Simulation summary

- SrAg5Ga7 [Imm2]: r²SCAN bare intraband plasma frequency ħω_p 4.64 eV, minimum unscreened ħω_p over polarizations 4.35 eV, ħω of the lowest plasmon 11.88 eV, Q_LSP (−ε′/ε″) at 633 nm 0.70, solar absorptivity of the opaque material 26 %, visible light transmittance of a 10 nm film 17 %